| crystal | space group | method | result |
|---|---|---|---|
| Cd2Sb3I | C2/c | r2SCAN+rVV10 | average QTAIM charge of Cd 0.47 e; average QTAIM charge of Sb -0.13 e; average QTAIM charge of I -0.54 e |
| CoFeAlS4 | P4122 | r²SCAN | average QTAIM charge of Co 0.83 e; average QTAIM charge of Fe 1.09 e; average QTAIM charge of Al 2.35 e; average QTAIM charge of S -1.07 e |
| Ti5CrGa2 | P-4m2 | r²SCAN | average QTAIM charge of Ti 0.72 e; average QTAIM charge of Cr -0.34 e; average QTAIM charge of Ga -1.63 e |
| hexagonal chlorapatite Ca5(PO4)3Cl | - | r²SCAN | average QTAIM charge of Ca 1.66 e; average QTAIM charge of P 3.87 e; average QTAIM charge of O -1.59 e; average QTAIM charge of Cl -0.83 e |
| BaPdCuGe2 | I-4m2 | r²SCAN | average QTAIM charge of Ba 1.29 e; average QTAIM charge of Pd -0.61 e; average QTAIM charge of Cu -0.10 e; average QTAIM charge of Ge -0.29 e |
| La2Zn2Al | C2/m | r²SCAN | average QTAIM charge of La 1.19 e; average QTAIM charge of Zn -1.08 e; average QTAIM charge of Al -0.21 e |
| Sr10As4O3 | I4/mmm | r2SCAN+rVV10 | average QTAIM charge of Sr 1.33 e; average QTAIM charge of As -2.17 e; average QTAIM charge of O -1.55 e |
| AgSb(SO4)2 | R-3 | r²SCAN | average QTAIM charge of Ag 0.81 e; average QTAIM charge of Sb 2.19 e; average QTAIM charge of S 4.04 e; average QTAIM charge of O -1.38 e |